DFT results

an isolated pair of neutral Ar and Au atoms, lowest electronic state found
functional: scalar-relativistic r2SCAN
relative energy E_rel of the second-lowest vs. the lowest electronic configuration found at 0.3 Å: 0.47 eV
relative energy E_rel of the second-lowest vs. the lowest electronic configuration found at 0.35 Å: 0.13 eV
relative energy E_rel of the second-lowest vs. the lowest electronic configuration found at 0.4 Å: 0.16 eV
relative energy E_rel of the second-lowest vs. the lowest electronic configuration found at 0.45 Å: 0.97 eV
relative energy E_rel of the second-lowest vs. the lowest electronic configuration found at 0.5 Å: 0.75 eV
relative energy E_rel of the second-lowest vs. the lowest electronic configuration found at 0.6 Å: 0.05 eV

N1 Ta1 in P6̄m2, random substitution of nitrogen by oxygen, N-site fraction 12%, overall site fraction 5.9/100
functional: LDA on PBEsol geometries
N(EF): 0.19 states/(eV atom)

Al₂O₃ on Si(001) with a SiO₂ interlayer, interface 2, the first interface of SiO2 with Al2O3
functional: r2SCAN
remark: one small model of the interface; the same calculation in HSE06 missed its lab check
valence band maximum of amorphous SiO₂ relative to that of amorphous Al₂O₃: -0.46 eV
conduction band minimum of amorphous Al₂O₃ relative to the conduction band minimum of amorphous SiO₂: -1.53 eV

gaseous NbO(OMe), name: methoxooxoniobium
functional: ωB97M-V//ωB97X-D3(BJ)
remark: the singlet is spin-contaminated, so the true gap is probably about twice this
ΔE_elec(singlet − triplet): 0.18 eV

Si(100)-(2×1), with one H on each dimer atom, In atom (in CH3In; bonded to C, and to 2 Si of the surface) of reacted InMe3 (split into CH3In (on Si) and 2 × CH3 (on Si)), coverage 0.85 per nm²
functional: r2SCAN ΔSCF on r2SCAN+rVV10 geometries
remark: its lab check passed, but had no case like this; its calibration, in a metal, may not carry over; other products may be lower
binding energy Eb of the indium 3d5/2 level with respect to the vacuum level of the surface without adsorbates (calibrated to one measured line): 449.13 eV

fragmentation of Si(CH₃)₃(OC(CH₃)(CHC(CH₃)(O))) adsorbed on Ru(0001) into the surface species Si(CH₃)₃ and 2,4-pentanedionate, acac: acetylacetonate
functional: optB88-vdW//rev-vdW-DF2
remark: the same calculation in rev-vdW-DF2 missed its lab check
energy barrier for the surface reaction from the adsorbed initial state: 1.14 eV
transition-state energy relative to the gas-phase reactant: -1.41 eV

amorphous oxide with a metal composition of In:Ga:Zn = 2:2:1, In atom (bonded to 5 O; to 6 O without the defect; 3.87 Å from the defect) at interstitial H (charge -1; as H on metal; nearest metals Zn at 1.9 Å, In at 1.9 Å, In at 2.1 Å, In at 3.2 Å and In at 3.3 Å)
functional: r2SCAN
remark: such values missed their lab check, which had only other elements; a learned potential made the glass; usually not the lowest form at this charge
C_Q (e²qQ/h) of ¹¹⁵In: -284 MHz
electric-field-gradient (EFG) asymmetry η: 0.14

amorphous SiO₂ with 4.1 OH/nm², tetrakis(dimethylamido)hafnium adsorbed on a full inhibitor layer of pivalic acid (bound by tBuCOOH + OH* → C5H9O2* + H2O; 2.8 per nm²), less one molecule per cell,, 1.45 nm² slab cell, gas phase at 10 Pa
functional: transition-state theory on rev-vdW-DF2//r2SCAN+rVV10
remark: not checked against measurements; one patch of a glass that a learned potential made; the slab has a lower form; with estimated vibrations
log10 θ_mol,eq (fractional, non-reactive) at 250 °C: -7.9

tetragonal polymorph of HfO₂ (P42/nmc) with silicon replacing 6.25% of the host cations, lattice-matched to the polar phase's (001) plane under +2% biaxial strain, own minimum-energy orientation, cation disorder from a single Hf₃₀Si₂O₆₄ SQS
functional: r2SCAN+rVV10
remark: not checked against measurements; the tetragonal cell is distorted, and is tetragonal only on average
short lattice constant of the pseudocubic cell: 4.993 Å
middle pseudocubic lattice parameter: 5.087 Å
longest pseudocubic lattice parameter: 5.376 Å

silicon-doped InAs (F-43m) with a dopant concentration of 6.6×10²⁰ atoms/cm³ (3.7% of the arsenic replaced), regular array of uncharged dopant atoms, r2SCAN+rVV10-optimized cell of the undoped host, spin-orbit effects omitted
functional: LAK on r2SCAN geometries
remark: the same calculation in HSE06 missed its lab check
band-filling shift of the absorption edge for as many holes in the rigid bands of the dopant-free host: 0.382 eV
m_opt (pristine host, rigid-band model, equal hole density): 0.494 m_0
unscreened ħω_p (undoped host, rigid bands, same hole concentration): 1.35 eV

polar orthorhombic Hf₀.₅Zr₀.₅O₂ (space group 29) with a cation-site C fraction of 12.5%, zero stress, single Hf₁₄Zr₁₄C₄O₆₄ SQS, single domain, axis 1 ∥ long axis, axis 3 ∥ P (fluorite reference)
functional: HSE06
remark: not checked against measurements; uncertain, as one strain is very soft
d31: -0.9 pm/V
d32: -3.9 pm/V
d15: -3.5 pm/V
d24: 6.4 pm/V

Fe in Im-3m, ferromagnetic
functional: PBEsol on rescaled RPBE geometries
total magnetic moment per atom: 2.08 μB/atom
observed: saturation moment per atom 2.22 μB (ground state)